DFT results

clean (110) facet of W, reaction [C2H5O]* + HfI4 → I* + [C2H5O]HfI3 at a full inhibitor layer of ethanol (bound by EtOH → C2H5O* + ½ H2; 6.7 per nm²), 1.48 nm² cell, gas at 10 Pa / transition-state theory on rev-vdW-DF2//r2SCAN+rVV10 (remark: not checked against measurements; a lower path may exist; from a constrained structure, not a true saddle; the top may be a constrained point on the way into the layer; with estimated vibrations) / Arrhenius activation energy of the surface reaction starting from the adsorbed state at 250 °C 1.24 eV / log10 of the forward rate constant from the adsorbed state (s⁻¹) at 250 °C 0.2 / log10 of the back-reaction rate constant in s⁻¹ at 250 °C -0.1 / log10 of the reaction probability at 250 °C -13.6
amorphous HfO2 with 6.7 OH per nm², trimethylindium adsorbed on a full inhibitor layer of butanethiol (bound by BuSH + OH* → C4H9S* + H2O; 3.3 per nm²), 1.19 nm² cell, gas at 10 Pa / transition-state theory on rev-vdW-DF2//r2SCAN+rVV10 (remark: not checked against measurements; one patch of a glass that a learned potential made; with estimated vibrations) / log10 θ_eq of the intact molecule at 250 °C, neglecting reactions -7.4
clean (0001) facet of Ru, reaction [C4H9S]* + Ru(acac)3 → acac* + [C4H9S]Ru(acac)2 (Ru(acac)3 = tris(acetylacetonato)ruthenium) at a full inhibitor layer of butanethiol (bound by BuSH → C4H9S* + ½ H2; 5.7 per nm²), less one molecule per cell,, 1.57 nm² cell, gas at 10 Pa / transition-state theory on rev-vdW-DF2//r2SCAN+rVV10 (remark: not checked against measurements; a structure isn't fully relaxed; a surface atom is drawn up, over an unknown barrier; from a constrained structure, not a true saddle; with estimated vibrations) / log10 of the forward rate constant from the adsorbed state (s⁻¹) at 250 °C -54.8
OH-terminated α-cristobalite SiO2(101) (single silanols, 4.9 OH/nm²), MoCl5 adsorbed on a full inhibitor layer of (dimethylamino)trimethylsilane (bound by SiMe3(NMe2) + H* → SiC3H9* + C2H7N; 2.5 per nm²), 1.63 nm² cell / HSE06-D3(BJ)//r2SCAN+rVV10 (remark: not checked against measurements) / molecular adsorption energy (negative if bound) -0.61 eV
TiN(111), with a full layer of O in the places of the next N, and H on one O in three, carrying the product of O-H* + Ru(tmm)(CO)3 → O-Ru(CO)3(tmm·H)*, reaction Ru(CO)3(tmm·H)* + H2 → RuH(CO)3* + tmm·H2, 0.93 nm² cell / r2SCAN+rVV10 (remark: the precursor's own reaction is doubtful; the reference surface relaxed to a lower form) / Bader atomic charge of the Ru atom taking part in the reaction, at the transition state 0.77 e / Bader atomic charge of the C atom taking part in the reaction, at the transition state -0.09 e
bare Mo(110), reaction [C6H5N]H* + Al(iBu)3 → [C6H5N]Al(iBu)2* + isobutane (Al(iBu)3 = triisobutylaluminium) at a full inhibitor layer of aniline (bound by aniline → C6H6N* + ½ H2; 2.6 per nm²), 1.54 nm² cell / r2SCAN+rVV10 (remark: not checked against measurements) / E_TS relative to the separated reactants 0.00 eV / ΔE‡ (from the adsorbed state) 1.14 eV / reaction energy before product desorption, relative to the separated reactants -1.76 eV / energy of the separated products relative to the separated reactants -1.35 eV
clean (111) facet of Cu, reaction Hf(MeCp)2Me2 → Hf(MeCp)Me2* + MeCp* (Hf(MeCp)2Me2 = dimethylbis(methylcyclopentadienyl)hafnium), 1.48 nm² cell, gas at 10 Pa / transition-state theory on r2SCAN+rVV10 (remark: this method missed its lab check on sticking probabilities; the product can fall back, so it assumes a further step that takes 1 s; the saddle may be that of another motion; with estimated vibrations) / log10(r_net / s⁻¹) per site at 150 °C, competing reactions neglected -4.5 / log10(r_net / s⁻¹) per site at 250 °C, competing reactions neglected -3.8 / log10(r_net / s⁻¹) per site at 350 °C, competing reactions neglected -4.2 / log10(r_net / s⁻¹) per site at 450 °C, competing reactions neglected -5.5